First-principles data

According to GFN1-xTB (tight binding), CuPt-ordered Ga2PAs in R3m (R3m order with 50% unlike pairs) has an energy relative to the R3m ordering with 25% unlike pairs of -5.951 meV atom⁻¹.